Simulation summary

aqueous cleavage of the Si-H bond of SiH2(CH3)-H (a cluster model of hydrogen-rich SiC or SiCO) by F⁻, 3 extra explicit H2O, [etchant] = 1 M, associative pathway
functional: r2SCAN-D4/SMD//B3LYP-D4
remark: this method missed its lab check
effective activation Gibbs energy at 25 °C (maximum rise above the lowest preceding minimum, reactants included): 90.6 kJ/mol
common logarithm of the transition-state theory (TST) rate per bond per second in 1 molar etchant at 25 °C: -3.1

aqueous cleavage of the Si-O bond of Si(OSiH3)2(CH3)-OSiH3 (a cluster model of a low-k organosilicate) by water (helped by acetic acid), 3 extra explicit H2O, [etchant] = 1 M, associative pathway
functional: ωB97M-V/SMD//B3LYP-D4
remark: this method missed its lab check
effective activation Gibbs energy at 25 °C (maximum rise above the lowest preceding minimum, reactants included): 97.0 kJ/mol
common logarithm of the transition-state theory (TST) rate per bond per second in 1 molar etchant at 25 °C: -4.2
log_10 of the per-bond second-order Eyring rate constant (M⁻¹ s⁻¹) at 25 °C in the dilute limit: -4.2

acid hydrolysis of the Si–N bond in the silicon nitride cluster model SiF3-N(SiH3)2 by H3O⁺ in aqueous solution, 1 explicit waters beyond the reactants, c(etchant) = 1 mol/L, associative
functional: ωB97M-V/SMD//B3LYP-D4
remark: this method missed its lab check; with so few waters the barrier may be far off; ωB97M-V's Si-N barriers are far below those from measured etch rates
effective activation Gibbs energy at 25 °C (maximum rise above the lowest preceding minimum, reactants included): 86.5 kJ/mol
common logarithm of the transition-state theory (TST) rate per bond per second in 1 molar etchant at 25 °C: -2.4
log_10 of the per-bond second-order Eyring rate constant (M⁻¹ s⁻¹) at 25 °C in the dilute limit: -2.4

oxidation of the Si–Ge bond in SiH(GeH3)2-GeH3 (a cluster model of SiGe) by aqueous H2O2 in the presence of HCl, 3 extra explicit H2O, preassociated etchant at 1 mol/L, concerted oxidation
functional: ωB97M-V/C-PCM//B3LYP-D4
remark: this method missed its lab check; ωB97M-V's barriers for Ge and SiGe are far above those from measured etch rates
effective activation Gibbs energy at 25 °C (maximum rise above the lowest preceding minimum, reactants included): 151.2 kJ/mol
per-bond log10 TST rate (rate in s⁻¹) for 1 M preassociated etchant at T = 25 °C: -13.7

aqueous cleavage of the Ge-Ge bond of Ge(OH)2-Ge on an edge of a ten-atom cage cut from germanium and capped with H, as on a (100) face (a cluster model of germanium) by water, in pure water, 3 extra waters treated explicitly, direct reaction without adduct formation, not the most favorable pathway found
functional: PBE0-D3(BJ)/SMD//B3LYP-D4
remark: this method missed its lab check; ωB97M-V's barriers for Ge and SiGe are far above those from measured etch rates
effective activation Gibbs energy at 25 °C (maximum rise above the lowest preceding minimum, reactants included): 124.4 kJ/mol

aqueous Sc-O scission with H3PO4 as the etching species (Sc(OH)F(H2O)-OSc(OH)2(H2O) cluster for Sc2O3), 3 additional explicit H₂O, etchant at 1 mol L⁻¹, path starting with binding of the new group at the metal center
functional: PBE0-D3(BJ)/SMD//B3LYP-D4
remark: this method missed its lab check; the metal has fewer neighbors than in many solids, so may react far more easily than its film; the metal may hold too few waters; ωB97M-V's barriers on metals are below measured ones; forms with a further bridge, which can be much lower, were left out
effective activation Gibbs energy at 25 °C (maximum rise above the lowest preceding minimum, reactants included): 49.8 kJ/mol
common logarithm of the transition-state theory (TST) rate per bond per second in 1 molar etchant at 25 °C: 4.1

the aqueous cleavage of the Zn-O bond of Zn(OH)(H2O)2-OZn(OH)(H2O)2 (a cluster model of an oxide of In, Ga, Zn or Sn, such as IGZO or ITO) by oxalic acid, 3 further explicit waters, etchant at 1 mol/L, a path on which the metal first binds the new group
functional: PBE0-D3(BJ)/SMD//B3LYP-D4
remark: this method missed its lab check; the metal has fewer neighbors than in many solids, so may react far more easily than its film; the metal may hold too few waters; ωB97M-V's barriers on metals are below measured ones; forms with a further bridge, which can be much lower, were left out
effective activation Gibbs energy at 25 °C (maximum rise above the lowest preceding minimum, reactants included): 23.9 kJ/mol
common logarithm of the transition-state theory (TST) rate per bond per second in 1 molar etchant at 25 °C: 8.6

aqueous-phase Hf–O bond breaking by HCl in the Hf(OH)3-OZr(OH)3 cluster modelling doped or mixed-composition HfO2, 3 additional explicit water molecules, 1 M preassociated etchant, incoming ligand binds to the metal first
functional: PBE0-D3(BJ)/SMD//B3LYP-D4
remark: this method missed its lab check; the metal has fewer neighbors than in many solids, so may react far more easily than its film; the metal may hold too few waters; ωB97M-V's barriers on metals are below measured ones; forms with a further bridge, which can be much lower, were left out
effective activation Gibbs energy at 25 °C (maximum rise above the lowest preceding minimum, reactants included): 51.0 kJ/mol
per-bond log10 TST rate (rate in s⁻¹) for 1 M preassociated etchant at T = 25 °C: 3.9